crystal & system & functional & remark & result \\
\hline
Si3Ge (space group P-4m2) in which N replaces 6.25% of the Ge atoms (7.5×10²⁰ cm⁻³) & ordered alloy, periodic array of neutral dopants, at the undoped r2SCAN lattice, site symmetry m, no spin-orbit coupling & TASK on r²SCAN geometries & not checked against measurements; another form is close in energy, and other methods may prefer it & shift of the lowest minority-spin VBM-derived level upon doping -0.162 eV; minority-spin spectral weight carried by the lowest level arising from the splitting of the valence band maximum (VBM) 7 %; doping-induced energy shift of the second-lowest VBM sublevel, minority spin -0.101 eV; minority-spin spectral weight carried by the second-lowest level arising from the splitting of the valence band maximum (VBM) 45 %; shift on doping of the third-lowest level into which the valence band edge splits (minority spin) -0.028 eV; spectral weight of the third-lowest level into which the valence band edge splits (minority spin) 35 % \\
ZnO (P63mc) with S on 2.78% of the O sites (1.2×10²¹ cm⁻³) & periodic array of neutral dopants, at the undoped r2SCAN lattice, no spin-orbit coupling & LAK on r²SCAN geometries & not checked against measurements & shift of the lowest VBM sublevel (doped − undoped) -0.239 eV; weight of the lowest split VBM level in the spectral function 11 %; shift of the second-lowest VBM sublevel (doped − undoped) 0.087 eV; spectral weight w of the second-lowest-lying state split from the VB edge 83 % \\
In2O3 (cubic, Ia-3) with 6.25% Zr occupancy of the In sublattice (1.9×10²¹ cm⁻³) & periodic supercell, dopant charge state q = 0, site next to 6 O, undoped r2SCAN cell parameters, site point group 2, SOC not included & TASK on r²SCAN geometries & not checked against measurements; another form is close in energy, and other methods may prefer it & shift of the lowest VBM sublevel (doped − undoped) -0.165 eV; weight of the lowest split VBM level in the spectral function 39 %; shift of the second-lowest VBM sublevel (doped − undoped) -0.071 eV; spectral weight w of the second-lowest-lying state split from the VB edge 50 % \\
P-site-doped InP (F-43m) with 6.1×10²⁰ Bi atoms per cm³ (3.12% of that sublattice) & non-SOC calculation, ordered array of charge-neutral dopants, undoped r2SCAN+rVV10 cell parameters & DFT (r2SCAN) & not checked against measurements & shift of the lowest VBM sublevel (doped − undoped) -0.574 eV; weight of the lowest split VBM level in the spectral function 10 %; shift of the second-lowest VBM sublevel (doped − undoped) 0.114 eV; spectral weight w of the second-lowest-lying state split from the VB edge 88 % \\